Computed values

The reaction Cu* + NMe3(g) → Cu(NMe3)* at a top Cu atom (originally bonded to 3 Cl) on CuCl(110) (1.60 nm² cell) was studied in RPBE//r²SCAN+rVV10 (remark: not checked against measurements; the whole slab distorted, so it may not be the real surface), where its reaction energy of ligand uptake equals -0.04 eV.
The reaction In* + F* + Htfac(g) → In(tfac)* + HF(g) (tfac = trifluoroacetylacetonate) at a top In atom (originally bonded to 3 O and 3 F) on surface-fluorinated bixbyite In2O3(111) (F coverage: 3.4 atoms/nm²) (cell area 1.78 nm²) was studied in ωB97M-V//r²SCAN+rVV10 (remark: not checked against measurements; a state may be metastable), where its reaction energy of ligand uptake equals -0.35 eV.
The reaction Y* + F* + HCl(g) → YCl* + HF(g) at the added Y atom (originally bonded to 6 F) on YF3(010) with one added YF3 unit (1.66 nm² cell) was studied in ωB97M-V//r²SCAN+rVV10 (remark: not checked against measurements), where its reaction energy of ligand uptake equals 0.02 eV.
Within RPBE//r²SCAN+rVV10, the reaction La* + Hacnac(g) → La(acnac)* + H* (on O) (acnac = 4-iminopent-2-en-2-olate) at a top La atom (originally bonded to 6 O) on bare hexagonal La2O3(0001) (1.20 nm² cell) (remark: not checked against measurements) is found to have a reaction energy of ligand uptake of 0.12 eV.
The reaction SnI3* + F* + HI(g) → SnI4* + HF(g) at a top Sn atom (originally bonded to 6 F) on (001) SnF4 surface (cell area 1.65 nm²) was studied in r²SCAN+rVV10 (remark: not checked against measurements; a state may be metastable), where its reaction energy of ligand uptake equals -0.06 eV.
The reaction Ga(C2H5)2* + F* + C2H6(g) → Ga(C2H5)3* + HF(g) at a top Ga atom (originally bonded to 6 F) on GaF3(01-12) at its sixfold site (2.01 nm² cell) was studied in RPBE//r²SCAN+rVV10 (remark: not checked against measurements; a state may be metastable), where its reaction energy of ligand uptake equals 1.63 eV.
Within HSE06-D3(BJ)//r²SCAN+rVV10, the reaction In(SCH3)2* + F* + CH3SH(g) → In(SCH3)3* + HF(g) at a top In atom (originally bonded to 6 F) on (01-12) InF3 surface (cell area 1.17 nm²) (remark: not checked against measurements; a state may be metastable) is found to have a reaction energy of ligand uptake of 0.23 eV.
The reaction Mn* + NMe3(g) → Mn(NMe3)* at a top Mn atom (originally bonded to 5 Cl) on (10-14) MnCl2 surface (cell area 1.58 nm²) was studied in r²SCAN+rVV10 (remark: not checked against measurements), where its reaction energy of ligand uptake equals -1.15 eV.